Computed values

Compound & Symmetry & Functional & Bulk modulus B [GPa] \\
\hline
orthorhombic ScMoB$_{4}$ & No. 71 & r²SCAN & 256 \\
Co6O5F7 & P1 & r2SCAN+U & 150 \\
rhombohedral La$_{3}$BiS$_{6}$ & No. 148 & r2SCAN+rVV10 & 62 \\
triclinic RbTeS$_{3}$ & No. 2 & r2SCAN+rVV10 & 14 \\
SrY2Ni4Ga2 & C2/m & r²SCAN & 89 \\
triclinic SrIn(BF$_{4}$)F$_{2}$ & No. 1 & r2SCAN+rVV10 & 17 \\
hexagonal Hf$_{3}$Ti$_{3}$GeSi$_{2}$ & No. 189 & r²SCAN & 149 \\
orthorhombic Rb$_{5}$Au$_{3}$O$_{2}$ & No. 55 & r2SCAN+rVV10 & 25 \\
Sr2Ga7Ge & P-4m2 & r²SCAN & 58 \\
tetragonal La$_{5}$Au & No. 123 & r²SCAN & 33 \\
tetragonal Na$_{5}$Y$_{4}$Si$_{4}$O$_{16}$F & No. 82 & r²SCAN & 116 \\
orthorhombic LaScCu3 & Cmcm & r²SCAN & 76 \\